First-principles data

Crystal & Method & In–Cl bond distance (reacting bond, first reactant) [Å] & First-reactant Mayer bond order for the In–Cl bond that undergoes reaction & Hirshfeld charge of In in the first reactant [e] & Length of the hydrogen–nitrogen bond that reacts in the second reactant [Å] & Second-reactant Mayer bond order for the H–N bond that undergoes reaction \\
\hline
vapor-phase conversion of InCl3 to In(CH3N(CH3)NH)Cl2 by protonolysis with (CH3)2NNH2 (byproduct HCl) & ωB97X-D3(BJ) & 2.28 & 1.06 & 0.67 & 1.01 & 0.99 \\